First-principles data

HSE predicts that nitrogen on the oxygen site with added fluorine near the interface of a-HfO2 on a-In2O3 (5.5 Å deep in a-In2O3, measured from interface 1) (remark: one site in one model; includes a wider rearrangement of the stack; an unsure charge correction; its depth differs with its charge; not checked against measurements) has an energy change on passivation, atoms exchanged with F2 molecules, Fermi level at midgap of amorphous In2O3 (negative if exothermic) of -2.41 eV and a reaction energy of passivation by HF with release of 1/2 H2, Fermi level at midgap of amorphous In2O3 (negative = exothermic) of 0.49 eV.
HSE predicts that an interfacial As dangling bond backed by three Ga, with F added, in HfO2/GaAs(110) (0.9 Å beneath interface 1 in GaAs, upper (110) GaAs–HfO2 interface) (remark: one site in one model; the site was built around H, so may be tight; a lower structure may be missing; the passivant doesn't stay bonded at the defect; the defect moves or rebonds away from this site; not checked against measurements) has an E_pass (vs. F2 molecules, E_F at GaAs midgap, exothermic if negative) of -3.92 eV and a defect passivation reaction energy from HF evolving 1/2 H2, exothermic negative, E_F at midgap of GaAs of -1.01 eV.
HISS gives missing O atom with F added, near the boundary of amorphous HfO2 on amorphous Al2O3 (5.0 Å deep in a-Al2O3, measured from interface 1) (remark: one site in one model; includes a wider rearrangement of the stack; a lower state of another sort isn't counted; an unsure charge correction; a lower structure may be missing; not checked against measurements) an energy change on passivation, atoms exchanged with F2 molecules, Fermi level at midgap of amorphous HfO2 (negative if exothermic) of -5.09 eV and a reaction energy of passivation by HF with release of 1/2 H2, Fermi level at midgap of amorphous HfO2 (negative = exothermic) of -2.05 eV.
r²SCAN gives an N vacancy with added 2 F near the interface of pseudomorphic Al0.25Ga0.75N on GaN(0001) (depth 1.6 Å in the GaN, Ga-polar (0001) face against Al0.25Ga0.75N, interface 1) (remark: one site in one model; not checked against measurements) an E_pass (vs. F2 molecules, E_F at GaN midgap, exothermic if negative) of -6.99 eV and a passivation reaction energy (negative if exothermic) from 2 HF, releasing H2 (Fermi level at mid-gap of GaN) of -1.36 eV.
HISS gives a V_O carrying 2 extra F atoms near the Al2O3/GaN(0001) heterointerface (1.1 Å inside the a-Al2O3 layer, measured from interface 2 with the N-face (000-1) of GaN) (remark: one site in one model; the defect moves or rebonds away from this site; not checked against measurements) an E_pass (vs. F2 molecules, E_F at GaN midgap, exothermic if negative) of -9.43 eV and a passivation reaction energy (negative if exothermic) from 2 HF, releasing H2 (Fermi level at mid-gap of GaN) of -3.34 eV.
r²SCAN predicts that a V_O–2F complex near the a-Al2O3/β-Ga2O3(-201) interface (1.1 Å from interface 1 on the β-Ga2O3 side) (remark: one site in one model; not checked against measurements) has a passivation reaction energy (negative if exothermic) exchanging atoms with F2 molecules (Fermi level at mid-gap of β-Ga2O3) of -5.94 eV and a passivation reaction energy (negative if exothermic) from 2 HF, releasing H2 (Fermi level at mid-gap of β-Ga2O3) of -0.31 eV.
HISS predicts that the F-decorated Si dangling-bond defect (two Si-Si back bonds, one Si-O back bond) close to the Si(001)-HfSiO4 interface (0.6 Å from the bottom HfSiO4/Si(001) interface (interface 2), on the Si side) (remark: one site in one model; the site was built around H, so may be tight; a lower structure may be missing; not checked against measurements) has a defect passivation energy with chemical potentials set by F2 molecules (Fermi energy at Si midgap, negative if exothermic) of -5.47 eV and a passivation energy with HF, releasing 1/2 H2 (negative if exothermic, Fermi level at Si midgap) of -2.42 eV.
HSE predicts that an N dangling bond (backed by two Si) with added F near the interface of Si3N4 on the polar faces of GaN (5.4 Å into the amorphous Si3N4 from interface 1, the Ga face, (0001), of GaN against Si3N4) (remark: one site in one model; the site was built around H, so may be tight; a lower structure may be missing; the passivant doesn't stay bonded at the defect; the defect moves or rebonds away from this site; not checked against measurements) has an E_pass (vs. F2 molecules, E_F at GaN midgap, exothermic if negative) of -2.08 eV and a defect passivation reaction energy from HF evolving 1/2 H2, exothermic negative, E_F at midgap of GaN of 0.83 eV.
r²SCAN gives aluminum on the gallium site with added fluorine near the interface of a-HfO2 on a-InGaZnO4 (1.0 Å deep in a-InGaZnO4, measured from interface 1) (remark: one site in one model; the passivant doesn't stay bonded at the defect; includes a wider rearrangement of the stack; not checked against measurements) an energy change on passivation, atoms exchanged with F2 molecules, Fermi level at midgap of amorphous InGaZnO4 (negative if exothermic) of -2.14 eV and a reaction energy of passivation by HF with release of 1/2 H2, Fermi level at midgap of amorphous InGaZnO4 (negative = exothermic) of 0.68 eV.
HISS predicts that a Si dangling bond with C, C, N back bonds plus an extra F, near the interface of nitrided SiO2 and 4H-SiC(11-20) (0.7 Å on the 4H-SiC side of interface 1) (remark: one site in one model; the site was built around H, so may be tight; a lower structure may be missing; not checked against measurements) has an energy change on passivation with the atomic chemical potential set by F2 molecules and the Fermi level at the center of the 4H-SiC bandgap (negative if energy is released) of -6.07 eV and a reaction energy for defect + HF → passivated defect + 1/2 H2 (negative if exothermic), Fermi level at midgap of 4H-SiC of -3.03 eV.